DFT results

KNa2SmI6 in R3 was studied in r2SCAN+rVV10 shifted to the HSE06 gap (remark: 4f levels left out), where its direct absorption onset at α = 1 μm⁻¹ equals 4.46 eV, its theoretical onset energy in excess of the band gap Eg equals 0.07 eV, its direct absorption onset at α = 10 μm⁻¹ equals 4.48 eV, its direct absorption coefficient at 589 nm equals 0.00 per μm and its η_max of an ideal 0.5 μm thick solar cell (direct transitions only) equals 0.0 %.

Cs4AuBrF2 in I4/mmm was studied in r2SCAN shifted to the HSE06 gap+SOC, where its direct absorption onset at α = 1 μm⁻¹ equals 3.26 eV, its theoretical onset energy in excess of the band gap Eg equals 0.06 eV, its direct absorption onset at α = 10 μm⁻¹ equals 3.82 eV, its direct absorption coefficient at 589 nm equals 0.00 per μm and its η_max of an ideal 0.5 μm thick solar cell (direct transitions only) equals 2.4 %.

Cs3In2Br9 in P6_3/mmc was studied in r2SCAN+rVV10 shifted to the HSE06 gap, where its direct absorption onset at α = 1 μm⁻¹ equals 3.63 eV, its theoretical onset energy in excess of the band gap Eg equals 0.20 eV, its direct absorption onset at α = 10 μm⁻¹ equals 4.49 eV, its direct absorption coefficient at 589 nm equals 0.00 per μm and its η_max of an ideal 0.5 μm thick solar cell (direct transitions only) equals 0.7 %.

Within r2SCAN+rVV10 shifted to the HSE06 gap, Rb4ClF3 in Cmmm is found to have a direct absorption onset at α = 1 μm⁻¹ of 6.87 eV, a theoretical onset energy in excess of the band gap Eg of 0.19 eV, a direct absorption onset at α = 10 μm⁻¹ of 7.96 eV, a direct absorption coefficient at 589 nm of 0.00 per μm and a η_max of an ideal 0.5 μm thick solar cell (direct transitions only) of 0.0 %.